DFT results

Q: What does SevenNet-l3i5 (machine-learned potential) give for Ga2In3N5 (C2/m, monoclinic)?
A: The mean atomic volume is 11.8 Å3/atom.

Task: estimate the DD-r²SCANH result for TeSe3O8 (Pm, monoclinic) (+2% strain applied along the [010] axis).
Answer: E_onset (α = 10 μm⁻¹) 5.937 eV, power reflection coefficient at 589 nm 11.09 %, n at 589 nm 1.998, k (589 nm) 0.000, n at 193 nm 3.087 and k (193 nm) 0.676

Task: estimate the vdW-DF-cx result for InAl3P4 (P3m1, trigonal).
Answer: theoretical E_g (direct) 1.749 eV

Task: estimate the DFT-r2SCAN result for Pt3Pd2In (Fddd) (at 5 GPa).
Answer: d_max from In to its first coordination shell 2.833 Å and volume change -2.231 %

Task: estimate the DFT-HSE06 result for HfMn2Cu3 (P4/mmm, tetragonal).
Answer: net spin moment 0.08 μB per atom

Task: estimate the DFT-r2SCAN result for L12 PtCu3 (remark: doubtful).
Answer: ⟨v_F⟩ 5.547 10⁵ m/s

Q: What does DFT-r2SCAN give for Cu2TiO4 (Fd-3m, cubic)?
A: The calculated density is 5.400 g/cc, the avg. NN distance r_NN is 1.913 Å, the cell parameter a is 8.377 Å and the mean distance between the copper site and the 6 closest atoms is 2.074 Å.

Task: estimate the DFT-PBEsol result for Mg2Hg3S4Se (I-4m2, tetragonal).
Answer: lowest zone-center optical phonon frequency (negative if imaginary) 25.28 cm-1

Q: What does rev-vdW-DF2 give for N3Cl (Cmc21) (at 4 GPa)?
A: The direction-averaged hole mass m_h (harmonic mean) is 4.963 m₀.

Task: estimate the DFT-PBEsol result for CrAu3 (Pm-3m, cubic) (-2% (001) biaxial strain).
Answer: net spin moment 1.12 μB per atom

Q: What does DFT-PBEsol give for diyttrium carbide electride (biaxially strained by +1.5% in the (10-10) plane, cell otherwise fixed)?
A: The DOS near E_F (about ±0.2 eV) is 0.940 states/eV per atom, the ⟨v_F⟩ is 2.281 10⁵ m/s, the E_strain is 4.276 meV atom⁻¹ and the mean in-plane stress σ_∥ (positive = tensile) is 2.014 GPa.

Task: estimate the DFT-HSE06 result for CdCoF5 (Immm, orthorhombic) ([010]–[001] shear strain: +1.2%) (remark: doubtful: two programs disagree under PBEsol).
Answer: net spin moment 0.57 μB per atom

Q: What does DFT-PBEsol give for Hf3TaFe4 (P4/mmm)?
A: The theoretical band gap is 0.00 eV.

Task: estimate the DFT (LDA) result for NiO (nickel oxide) (I4/mmm, tetragonal) (spin spiral with a rotation angle of 120°) (remark: doubtful).
Answer: energy relative to the FM-initialized state -71.71 meV per Ni atom

Task: estimate the r²SCAN+D4 result for C13H6S12 (P-1, triclinic).
Answer: electron effective mass m* 2.66 m₀

Task: estimate the DFT-PBEsol result for NiGaF6 (R-3, rhombohedral) (non-spin-polarized).
Answer: cell parameter a 4.882 Å, c-axis lattice parameter 13.09 Å, calculated density 4.470 g/cc and avg. NN distance r_NN 1.874 Å

Q: What does OFR2 give for SrPdSb (P63/mmc)?
A: The DOS near E_F (about ±0.2 eV) is 0.880 states/eV per atom.

Q: What does DFT-HSE06 give for Sc6AsP2Sb3 (C2/m, monoclinic)?
A: The theoretical band gap is 0.00 eV.

Q: What does DFT-r2SCAN give for Ti3IrN (Pm-3m, cubic)?
A: The Voigt-Reuss-Hill Poisson ratio ν_VRH is 0.308, the polycrystalline P-wave velocity is 6.453 km s⁻¹, the aggregate shear-wave velocity V_S is 3.397 km s⁻¹ and the Debye temperature derived from elastic moduli is 474.9 K.

Q: What does AFQMC give for Na2MgH4 (I4/mmm)?
A: The E_coh per atom is 2.176 eV per atom.

Task: estimate the SevenNet-0 (machine-learned potential) result for Co2TaN3 (C2/m, monoclinic) (remark: without LO-TO splitting).
Answer: maximum zone-center phonon frequency (no LO-TO splitting) 533 cm-1

Task: estimate the MACE-MPA-0 (machine-learned potential) result for RbNa2Bi (Pmmn, orthorhombic).
Answer: Voigt–Reuss–Hill shear modulus 7.42 GPa, Hill-averaged Young's modulus 18.79 GPa, energy relative to the Fm-3m phase -14.02 meV atom⁻¹, Voigt-Reuss-Hill Poisson ratio ν_VRH 0.266, polycrystalline P-wave velocity 2.514 km s⁻¹ and aggregate shear-wave velocity V_S 1.419 km s⁻¹

Task: estimate the mBEEF result for D022 NbPd3.
Answer: DOS near E_F (about ±0.2 eV) 0.434 states/eV per atom and ⟨v_F⟩ 4.792 10⁵ m/s

Task: estimate the rVV10 result for AgPbSeBr (P4/nmm, tetragonal).
Answer: mean atomic volume 37.6 Å3/atom